| Formula | Symmetry | System | Functional | Remark | log10 of the vacancy concentration per host atom required to trap 50% of the O at 100 °C | log10 of the vacancy concentration per host atom required to trap 50% of the O at 400 °C | log10 of the vacancy concentration per host atom required to trap 50% of the O at 800 °C |
|---|---|---|---|---|---|---|---|
| Mo2C | Pbcn | O trapped at a vacancy of Mo | PBEsol on rescaled r2SCAN geometries | not checked against measurements; the lowest interstitial has a host atom off its site, which may take a high barrier to reach; in the undisturbed crystal it would dissolve less, bind to vacancies more strongly and perhaps move faster; a lower form may have been missed | -17.5 | -9.8 | -6.2 |